Simulation summary

Formula & Symmetry & Case & Theory & Energy of formation [eV/atom] & observed \\
\hline
LiTaN2 & R-3m & - & HSEsol & -1.20 & - \\
bismuth orthoborate (BiBO$_3$) & No. 167 & - & r²SCAN+rVV10 & -2.01 & - \\
Ti$_3$Os & No. 223 & - & r2SCAN & -0.32 & - \\
Y$_2$Co$_3$Al & No. 194 & - & r2SCAN & -0.22 & - \\
Be6Al2O9 & Cm & - & r²SCAN+U & -3.02 & - \\
ZnBe$_2$Cl$_6$ & No. 43 & - & PBE & -1.37 & - \\
Ti$_2$Ru$_4$GeSi & No. 123 & - & r2SCAN & -0.86 & - \\
Li3FeSb2 & I-42d & - & r2SCAN & -0.40 & - \\
Ni$_6$Ga$_2$C & No. 225 & - & r²SCAN+rVV10 & -0.24 & - \\
alpha-boron trioxide & No. 152 & - & r2SCAN & -2.54 & formation enthalpy = -1273.5 kJ/mol (hexagonal, 298 K) \\
cadmium disulfate (CdS$_2$O$_7$) & No. 1 & - & r2SCAN & -1.40 & - \\
K$_3$GdF$_6$ & No. 164 & - & r²SCAN+rVV10 & -3.56 & - \\
Pb$_2$PaO$_4$Cl & No. 123 & - & PBE & -2.28 & - \\
RbLiZn$_3$O$_4$ & No. 8 & - & r²SCANh & -1.69 & - \\
K$_4$Au$_5$Sn & No. 12 & no spin & r2SCAN & -0.34 & - \\
YRu$_3$B$_2$ & No. 191 & no spin & r2SCAN & -0.51 & - \\